formula, case, method, remark, result
OH-terminated amorphous HfO₂ (6.7 OH nm⁻²), "reaction Hf(NMe2)4 → HfC8H24N4(H)* (in which the surface's O-H bond parts, with what it took from the surface in brackets; Hf(NMe2)4 = tetrakis(dimethylamido)hafnium) at a full inhibitor layer of CF3COOH (bound by CF3COOH + OH* → C2O2F3* + H2O; 4.2 per nm²), less one molecule per cell,, 1.19 nm² cell", HSE06-D3(BJ)//r²SCAN+rVV10, "not checked against measurements; from a constrained structure, not a true saddle; one patch of a glass that a learned potential made", "saddle-point energy relative to the isolated reactants -0.56 eV; barrier height measured from the adsorbed state 0.31 eV; TS energy on the inhibited surface relative to that on the uninhibited surface, each at its best site 1.91 eV"
"OH-covered Cu₂O(100) (5.6 bridging OH per nm²), a model for native Cu oxide", "reaction O-H* + Ru(EtCp)(dmpd) → O-Ru(dmpd)* + EtCpH (Ru(EtCp)(dmpd) = (2,4-dimethylpentadienyl)(ethylcyclopentadienyl)ruthenium), 1.43 nm² cell", optB88-vdW//r²SCAN+rVV10, r2SCAN+rVV10 missed its lab check on barriers; a higher saddle may lie on the way, saddle-point energy relative to the isolated reactants 0.68 eV
bare Ru(0001), "reaction [C6H5N]H* + Ta(NtBu)(NMe2)3 → [C6H5N]Ta(NtBu)(NMe2)2* + HNMe2 (Ta(NtBu)(NMe2)3 = (tert-butylimido)tris(dimethylamido)tantalum) at a full inhibitor layer of aniline (bound by aniline → C6H6N* + ½ H2; 1.9 per nm²), 1.57 nm² cell", optB88-vdW//r²SCAN+rVV10, not checked against measurements, saddle-point energy relative to the isolated reactants -0.38 eV; barrier height measured from the adsorbed state 0.89 eV; energy change of reaction from isolated reactants to adsorbed products -1.15 eV; reaction energy from the separated reactants to the separated products -0.91 eV
amorphous SiO2 with 4.1 OH per nm², "reaction Mo(cht)(CO)3 → Mo(cht)(CO)2* + CO (Mo(cht)(CO)3 = tricarbonyl(cycloheptatriene)molybdenum) at a full inhibitor layer of butylphosphonic acid (bound by BuPO3H2 + OH* → PC4H10O3* + H2O; 3.4 per nm²), 1.45 nm² cell", HSE06-D3(BJ)//r²SCAN+rVV10, "not checked against measurements; from a constrained structure, not a true saddle; one patch of a glass that a learned potential made; the slab has a lower form", "saddle-point energy relative to the isolated reactants 3.33 eV; barrier height measured from the adsorbed state 4.11 eV; TS energy on the inhibited surface relative to that on the uninhibited surface, each at its best site 2.76 eV"
amorphous Si3N4, "reaction Si-N + NH3 → Si-NH2 + H-N of one molecule with one Si-N bond, mean over 3 typical bonds", PBE0-D3(BJ) on r²SCAN+rVV10 geometries, "barely checked against measurements; a learned potential made the glass; probably about 0.2 eV too low, to judge by coupled cluster on molecules; many such bonds gave no path; at some sites the attacked bond doesn't fully break; at some sites a higher saddle may lie on the way", relative TS energy ΔE_TS (w.r.t. the gas-phase reactant and guest-free glass) 2.40 eV
OH-terminated amorphous Al₂O₃ (7.2 OH nm⁻²), "reaction O-H* + AlMe2(OiPr) → O-AlMe2* + iPrOH (AlMe2(OiPr) = isopropoxodimethylaluminium) at a full inhibitor layer of acetylacetone (enol) (bound by Hacac + OH* → C5H7O2* + H2O; 3.6 per nm²), less one molecule per cell,, 1.11 nm² cell", r²SCAN+rVV10, "not checked against measurements; from a constrained structure, not a true saddle; one patch of a glass that a learned potential made; the slab has a lower form", "saddle-point energy relative to the isolated reactants -0.96 eV; barrier height measured from the adsorbed state 0.52 eV; TS energy on the inhibited surface relative to that on the uninhibited surface, each at its best site 1.46 eV"
clean Cu(111) surface, "reaction Ru(tmm)(CO)3 → Ru(tmm)(CO)2* + CO* (Ru(tmm)(CO)3 = tricarbonyl(trimethylenemethane)ruthenium) at a full inhibitor layer of acetylacetone (enol) (bound by Hacac → C5H7O2* + ½ H2; 2.7 per nm²), 1.48 nm² cell", rev-vdW-DF2//r²SCAN+rVV10, "not checked against measurements; the inhibitors move aside, over an unknown barrier; the top may be a constrained point on the way into the layer", "saddle-point energy relative to the isolated reactants 0.71 eV; TS energy on the inhibited surface relative to that on the uninhibited surface, each at its best site 0.78 eV"
clean W(110) surface, "reaction Hf(OtBu)4 → C16H35HfO4* + H* (by C-H scission; Hf(OtBu)4 = tetrakis(tert-butoxo)hafnium) at a full inhibitor layer of (dimethylamino)trimethylsilane (bound by SiMe3(NMe2) → SiC5H14N* + ½ H2; 2.0 per nm²), 1.48 nm² cell", optB88-vdW//r²SCAN+rVV10, not checked against measurements, "saddle-point energy relative to the isolated reactants 0.92 eV; barrier height measured from the adsorbed state 2.00 eV; TS energy on the inhibited surface relative to that on the uninhibited surface, each at its best site 3.27 eV; energy change of reaction from isolated reactants to adsorbed products -0.25 eV"
clean Mo(110) surface, "reaction Mo(NMe2)4 → C8H23MoN4* + H* (by C-H scission; Mo(NMe2)4 = tetrakis(dimethylamido)molybdenum) at a full inhibitor layer of aniline (bound by aniline → C6H6N* + ½ H2; 2.6 per nm²), less one molecule per cell,, 1.54 nm² cell", r²SCAN+rVV10, not checked against measurements, "saddle-point energy relative to the isolated reactants -0.41 eV; TS energy on the inhibited surface relative to that on the uninhibited surface, each at its best site 3.54 eV; energy change of reaction from isolated reactants to adsorbed products -1.54 eV"
glassy Al₂SiO₅, "reaction Al-O + H2O → Al-OH + H-O of one molecule with one Al-O bond, mean over 3 typical bonds", r²SCAN+rVV10, "barely checked against measurements; a learned potential made the glass; probably about 0.2 eV too low, to judge by coupled cluster on molecules; the search is unsure in glasses with a metal; at some sites the attacked bond doesn't fully break", relative TS energy ΔE_TS (w.r.t. the gas-phase reactant and guest-free glass) 1.63 eV
clean (100) surface of TiN, "reaction WCl5 → WCl4* + Cl* at a full inhibitor layer of acetylacetone (enol) (bound by Hacac → C5H7O2* + ½ H2; 3.4 per nm²), 1.78 nm² cell", r²SCAN+rVV10, not checked against measurements, "saddle-point energy relative to the isolated reactants -0.22 eV; TS energy on the inhibited surface relative to that on the uninhibited surface, each at its best site 4.67 eV; energy change of reaction from isolated reactants to adsorbed products -0.99 eV"
OH-terminated amorphous Ta₂O₅ (4.7 OH nm⁻²), "reaction Ru(tmm)(CO)3 → Ru(tmm)(CO)2* + CO (Ru(tmm)(CO)3 = tricarbonyl(trimethylenemethane)ruthenium) at a full inhibitor layer of acetic acid (bound by AcOH + OH* → C2H3O2* + H2O; 3.9 per nm²), 1.27 nm² cell", ωB97M-V//r²SCAN+rVV10, not checked against measurements; an unconfirmed saddle; one patch of a glass that a learned potential made; the reference layer relaxed to a lower form; the slab has a lower form, "saddle-point energy relative to the isolated reactants 0.60 eV; barrier height measured from the adsorbed state 1.53 eV; TS energy on the inhibited surface relative to that on the uninhibited surface, each at its best site -0.04 eV"
bare Pt(111), "reaction MoCp2H2 → C10H11Mo* + H* (by C-H scission; MoCp2H2 = bis(cyclopentadienyl)dihydridomolybdenum), 1.07 nm² cell", RPBE//r²SCAN+rVV10, r2SCAN+rVV10 missed its lab check on barriers; its electronic state is in doubt, saddle-point energy relative to the isolated reactants -0.14 eV
"disordered RuO₂/Ru(0001) with 3.8 OH nm⁻², a stand-in for ruthenium's native oxide", "reaction Ru(tmm)(CO)3 → Ru(tmm)(CO)2* + CO (Ru(tmm)(CO)3 = tricarbonyl(trimethylenemethane)ruthenium) at a full inhibitor layer of aniline (bound by aniline + OH* → C6H6N* + H2O; 3.8 per nm²), less one molecule per cell,, 1.57 nm² cell", r²SCAN+rVV10, "not checked against measurements; from a constrained structure, not a true saddle; one patch of a glass that a learned potential made; the true top may be higher", "saddle-point energy relative to the isolated reactants 0.55 eV; barrier height measured from the adsorbed state 1.46 eV; TS energy on the inhibited surface relative to that on the uninhibited surface, each at its best site 0.23 eV"
glassy Si₂N₂O, "reaction Si-O + H2 → Si-H + H-O of one molecule with one Si-O bond, at one 1.65 Å bond picked as typical, with the attacked Si bonded to 1 O and 3 N, and the leaving O to 2 Si at an angle of 115° to the bond", r²SCAN+rVV10, "barely checked against measurements; a learned potential made the glass; probably about 0.2 eV too low, to judge by coupled cluster on molecules", relative TS energy ΔE_TS (w.r.t. the gas-phase reactant and guest-free glass) 3.12 eV; barrier to reaction from the molecule's energetically most favourable state beside the bond 2.61 eV